First-principles data

| Compound | Symmetry | Functional | Result |
|---|---|---|---|
| Li4Ag3CaF12 | Im-3 | r2SCAN | ⟨V_Bader⟩(Li) 2.7 Å³; ⟨V_Bader⟩(Ag) 15.0 Å³; ⟨V_Bader⟩(Ca) 11.7 Å³; ⟨V_Bader⟩(F) 12.2 Å³ |
| BaGa2Al2 | P4/nmm | r2SCAN | ⟨V_Bader⟩(Ba) 26.1 Å³; ⟨V_Bader⟩(Ga) 27.8 Å³; ⟨V_Bader⟩(Al) 15.9 Å³ |
| AmPt | Cmcm | r2SCAN | ⟨V_Bader⟩(Am) 21.4 Å³; ⟨V_Bader⟩(Pt) 25.7 Å³ |
| LaNiPd | P-6m2 | r2SCAN | ⟨V_Bader⟩(La) 21.8 Å³; ⟨V_Bader⟩(Ni) 18.0 Å³; ⟨V_Bader⟩(Pd) 23.3 Å³ |
| Y2PdPt4Ga3 | P-4m2 | r2SCAN | ⟨V_Bader⟩(Y) 15.2 Å³; ⟨V_Bader⟩(Pd) 18.7 Å³; ⟨V_Bader⟩(Pt) 23.1 Å³; ⟨V_Bader⟩(Ga) 13.8 Å³ |
| NiGe14Si17 | Pm | r2SCAN | ⟨V_Bader⟩(Ni) 17.8 Å³; ⟨V_Bader⟩(Ge) 22.6 Å³; ⟨V_Bader⟩(Si) 19.7 Å³ |
| PaNpVO6 | P-31c | r2SCAN+U | ⟨V_Bader⟩(Pa) 15.8 Å³; ⟨V_Bader⟩(Np) 17.0 Å³; ⟨V_Bader⟩(V) 7.9 Å³; ⟨V_Bader⟩(O) 13.9 Å³ |
| Hf2AlSi | Amm2 | r2SCAN | ⟨V_Bader⟩(Hf) 16.2 Å³; ⟨V_Bader⟩(Al) 14.9 Å³; ⟨V_Bader⟩(Si) 24.6 Å³ |
| Cs3Ce2AcTe6 | C2/m | r2SCAN+rVV10 | ⟨V_Bader⟩(Cs) 41.3 Å³; ⟨V_Bader⟩(Ce) 23.4 Å³; ⟨V_Bader⟩(Ac) 27.8 Å³; ⟨V_Bader⟩(Te) 53.2 Å³ |
| La8Ge3Sb3 | C2 | r2SCAN+rVV10 | ⟨V_Bader⟩(La) 25.2 Å³; ⟨V_Bader⟩(Ge) 35.8 Å³; ⟨V_Bader⟩(Sb) 40.8 Å³ |
| Sr2TiVO6 | C2/m | r2SCAN+U | ⟨V_Bader⟩(Sr) 15.3 Å³; ⟨V_Bader⟩(Ti) 6.6 Å³; ⟨V_Bader⟩(V) 6.6 Å³; ⟨V_Bader⟩(O) 12.2 Å³ |
| WCrIr6 | P4/mmm | r2SCAN | ⟨V_Bader⟩(W) 11.8 Å³; ⟨V_Bader⟩(Cr) 9.0 Å³; ⟨V_Bader⟩(Ir) 15.5 Å³ |
| Sr3La2Pt4Zn2 | P-3m1 | r2SCAN+rVV10 | ⟨V_Bader⟩(Sr) 19.0 Å³; ⟨V_Bader⟩(La) 32.0 Å³; ⟨V_Bader⟩(Pt) 34.9 Å³; ⟨V_Bader⟩(Zn) 18.0 Å³ |
| Mg2Pt2Zn | Immm | r2SCAN | ⟨V_Bader⟩(Mg) 6.0 Å³; ⟨V_Bader⟩(Pt) 29.2 Å³; ⟨V_Bader⟩(Zn) 14.7 Å³ |
| LuUO4 | R-3m | r2SCAN+U | ⟨V_Bader⟩(Lu) 11.7 Å³; ⟨V_Bader⟩(U) 14.4 Å³; ⟨V_Bader⟩(O) 12.3 Å³ |
| Sr3Ga2Ge2 | Immm | r2SCAN | ⟨V_Bader⟩(Sr) 21.5 Å³; ⟨V_Bader⟩(Ga) 25.6 Å³; ⟨V_Bader⟩(Ge) 38.2 Å³ |